Crystal; Symmetry; Functional; Remark; Highest optical phonon frequency at Γ [cm⁻¹]
hexagonal AuPt₂CoGe₂; P6̄m2; MACE-MPA-0 (machine-learned potential); without LO-TO splitting; 211